When Mo(CH₃)* → Mo* + CH₃* on the Mo(321) surface is calculated with r²SCAN+rVV10//rev-vdW-DF2 (remark: the same calculation in rev-vdW-DF2 missed its lab check; no saddle, as the path falls straight to the products), the E_max(proposed path) − E(adsorbed reactant) is 0.08 eV.